DFT results

r2SCAN+rVV10 gives wurtzite GaN with Gd on 33.3% of the cation sites ((0001) film at +3% biaxial strain, one quasi-random Ga32Gd16N48 cell, lowest unconstrained path found for polarization reversal in 48 formula units) (remark: 4f levels left out) a V/N_cation at the transition state of 27.97 Å3, a lattice parameter ratio c/a of the transition-state structure of 1.498 and a calculated band gap (at the transition state) of 1.63 eV.
r2SCAN predicts that an O atom (bonded to 1 In and 2 Ga; 3.96 Å from the defect) at interstitial H (charge +1; as a hydroxyl; nearest metals Ga at 2.6 Å, In at 2.7 Å, In at 2.8 Å, In at 2.8 Å and Ga at 3.1 Å) in amorphous In-Ga oxide (In:Ga = 2:1) (remark: such values missed their lab check; a learned potential made the glass) has a ¹⁷O C_Q of 3.12 MHz and an EFG asymmetry parameter η of 0.87.
r2SCAN+rVV10//rev-vdW-DF2 gives Cl on IrSi(011) (b < a < c), Si-terminated and precovered with 7.6 Si adatoms/nm² (1.57 nm² of surface per periodic cell) (remark: the same calculation in rev-vdW-DF2 missed its lab check on clean surfaces; the surface itself rearranges) a surface binding energy of the adsorbate, Eb (negative if bound) of -3.80 eV and a ΔE_ads relative to the clean surface (positive = weaker adsorption) of 0.00 eV.
transition-state theory on r2SCAN+rVV10 predicts that the reaction Si-O + NH3 → Si-NH2 + H-O of one molecule with one Si-O bond in low-density amorphous form of SiO2 (for one representative 1.63 Å Si–O bond, attacked Si coordinated by 4 O, leaving O by 2 Si, Si–O–Si angle 136°) (remark: not checked against measurements; the glass is a bond-switching model; may be several orders of magnitude too high; no tunnelling or back reaction) has a lg k at 25 °C (rate constant k in s⁻¹, reactant molecule already beside the bond) of -15.1 and a common logarithm of the rate per bond in s⁻¹ at sorption equilibrium with 1 bar of gas at 25 °C of -24.1.
r2SCAN predicts that cleavage through a sheet of In on Cu sites in the (111) plane of Cu [Fm-3m] (9.04 In per nm² or 1 per 2 primitive cells of the plane, neutral cell, cut between atomic planes 2.06 Å apart) (remark: not checked against measurements) has a Griffith work of fracture after relaxation (both fracture surfaces together) of 1.353 J/m^2.
rev-vdW-DF2 gives CH2CHCH2(ads) on NiSi2(111) with Si termination and a precoverage of 2.6 Si/nm² (1.15 nm² of surface per periodic cell) a q_Bader(ads) of -1.66 e, an adsorption-induced work function shift Δφ of -0.52 eV and a harmonic ν_max of the adsorbate of 2977 cm-1.
r2SCAN-D4/SMD//B3LYP-D4 predicts that the wet-etch step in which H3PO4 in water breaks the Al-N bond of the AlN cluster model Al(OH)F(H2O)-NHAl(OH)2(H2O) (with 3 extra explicit water molecules and 1 M etchant, route where the new group first attaches to the metal) (remark: this method missed its lab check; no saddle was found, so a constrained structure stands in for it; includes the metal's uptake of water; the metal may hold too few waters; forms with a further bridge, which can be much lower, were left out) has a G(TS2) − G(separated reactants) for the Al–N bond-breaking step at 25 °C of -19.4 kJ mol⁻¹.
HSE06 gives Fe in an interstitial position in cubic boron arsenide [F-43m, No. 216] (q = +1, 3 unpaired spins) (remark: its small supercell probably lowers the symmetry; rough, as its electronic state depends on the k-points) a Fe–As distance (6th nearest As atom) of 2.52 angstrom and a bond-stretching force constant k between Fe and its 6th closest As atom of 5.2 eV/Å².